Calculated properties

With ωB97M-V//r2SCAN+rVV10, we obtain for the ligand transfer F* + SiH2Cl2 → Cl* + SiH2FCl, which hands Cl to a top Al atom (originally bonded to 3 O and 3 F) on surface-fluorinated α-Al$_{2}$O$_{3}$(0001), 15.3 F nm⁻² (lateral cell area of 1.37 nm²) (remark: r2SCAN+rVV10 missed its lab check on barriers; a surface atom is also pulled from its site) an activation barrier (from the adsorbed state) of 2.97 eV, a transition-state energy (relative to the separated reactants) of 2.68 eV, a reverse barrier (from the adsorbed products) of 0.99 eV and an overall barrier (largest rise from any state to a later one, desorption included) of 2.97 eV.

With r2SCAN-D4//ωB97X-D3(BJ), we obtain for the gas-phase oxidative addition Ir(EtCp)(CO) + SiH2Cl2 → Ir(SiH2Cl)(EtCp)Cl(CO) (remark: the same calculation in ωB97M-V missed its lab check on activation energies; a lower saddle may exist; strong spin-orbit coupling is left out) an activation enthalpy at 298 K (from separated reactants, triplet path) of 0.6 kJ/mol.

Calculations on the W_Al + N_i defect complex in aluminum (Al) in #225 (supercell size: 108 sites) with PBEsol on rescaled r2SCAN geometries (remark: not checked against measurements; the interaction reaches far, so further shells and periodic images may matter; may not be converged with the k-mesh; only an order of magnitude, with no vibrational entropy) yield a log10 of the equilibrium pairing constant (the pairs' concentration over the product of the lone atoms', all per host atom, in dilute solution at 100 °C) of 2.5 and a log10 of the equilibrium pairing constant (the pairs' concentration over the product of the lone atoms', all per host atom, in dilute solution at 400 °C) of 1.9.

Calculations on the reaction Rh(acac)(cod)* → Rh(acac)* + cod* on Rh(111) precovered with 5.7 NH per nm² (1.57 nm² cell, acac: acetylacetonate, cod: 1,5-cyclooctadiene) with harmonic transition-state theory on RPBE//rev-vdW-DF2 (remark: any barrier to entering the layer is left out; only an estimate, as no saddle converged; may be too fast, as any rise to the separated fragments isn't counted) yield a log10 of the reaction probability per collision from the gas (300 °C, if the layer doesn't block it) of -29.6.

With ωB97X-D3(BJ), we obtain for the gas-phase reaction of Pt(CH$_{2}$CHCH$_{2}$)$_{2}$ with H$_{2}$O giving the oxidative-addition product PtH(CH$_{2}$CHCH$_{2}$)$_{2}$(OH) (remark: the path may end in a higher isomer of the product) a Hirshfeld charge on the Pt in the product of 0.48 e.

Calculations on atomic N/GaP(110), clean surface (surface coverage 0.80 /nm²) with r2SCAN+rVV10 (remark: this method missed its lab check; a bond of the surface opens) yield an adsorption energy (negative if bound) of -3.56 eV and an adsorption energy (against half a free N2 molecule) of 1.23 eV.

With r2SCAN+rVV10//rev-vdW-DF2, we obtain for the reaction AlH3(N(CH3)3)* → AlH3* + N(CH3)3* on Al/Cu-terminated η2-CuAl(001) (axes b < c < a) (remark: this method puts whole depositions too far uphill) a reaction energy (each species adsorbed separately) of 0.23 eV.

With rev-vdW-DF2 with spin-orbit coupling, we obtain for PtSSe on ZrS$_{2}$ with the Se plane at the interface (Se-Pt-S upward), AbC BcA stacking (anion positions in capital letters, lowest plane first, strained to remove the lattice mismatch) (remark: not checked against measurements) a theoretical band gap of 0.31 eV.

With r²SCAN, we obtain for Pt on Si's site at the Frank partial of vacancy type in Si in Fd-3m (Burgers vector 1/3⟨111⟩, line along ⟨110⟩, fault plane (111), core structure: 5/7 ring, with every atom fourfold, one defect per 15.4 Å of line) a distance from Pt to its nearest atom (in the bulk, charge 0) of 2.33 Å, a Löwdin charge of Pt (in the bulk, charge 0) of 0.39 e and a relaxation volume (in the bulk, charge 0) of -2.2 Å³.

Calculations on an added Si atom (bonded to 3 N at 1.69 to 1.72 Å; 1.3 Å into the GaN from the interface at the Ga face (0001) of GaN) at a Ga dangling bond (backed by three N) with Si in place of the Ga (charge +2; 1.3 Å into the GaN from the interface at the Ga face (0001) of GaN) in a stack of GaN with SiO$_{2}$ films on its polar faces with PBEsol ΔSCF on HSE06 geometries (remark: atoms' shifts narrowly missed their lab check; one small model of the interface; the frozen core made Si's shifts 12% too large in test molecules; includes this model's interface dipole) yield a core-level Si 2p binding-energy shift (relative to the mean line inside the amorphous SiO2 without the defect) of 0.66 eV, an initial-state part of the Si 2p shift (relative to the mean line inside the amorphous SiO2 without the defect) of 2.07 eV and a final-state (screening) part of the Si 2p shift (relative to the mean line inside the amorphous SiO2 without the defect) of -1.41 eV.

With HSE06-D3(BJ)//r2SCAN+rVV10 with a ωB97M-V cluster correction, we obtain for the reaction CH3* + H* → CH4(g) (recombinative desorption) at neighbouring atoms of two dimers in one row (Ge-CH3 and Sn-H) on otherwise H-covered Ge(001) with a (2×1) reconstruction (2.56 nm² slab cell) (remark: not checked against measurements) a reaction energy (to the separated products) of 1.04 eV, a reaction energy (to the adsorbed products, before desorption) of 0.84 eV and a desorption energy of the gaseous product of 0.20 eV.

With r²SCAN, we obtain for an O atom (bonded to 4 In; 3.44 Å from the defect) at an O vacancy with one H 4.2 Å away (charge -1; as H on metal; the missing O was bonded to 1 In and 2 Ga; the metals nearest to the vacant site are Zn at 1.7 Å, In at 1.8 Å, In at 2.3 Å, In at 2.4 Å and Ga at 3.5 Å) in amorphous 4:1:1 indium-gallium-zinc oxide (remark: not checked against measurements; a learned potential made the glass; metals trap two of the electrons, and in HSE06 such forms are almost never as stable as charge +1; without the cell's charged background, about 0.2 eV higher per unit of positive charge; with the core hole its sign may differ) an initial-state O 1s binding-energy shift (relative to its element's mean in the defect-free film) of 0.04 eV and an initial-state O 1s binding-energy shift (relative to the same atom without the defect) of -0.13 eV.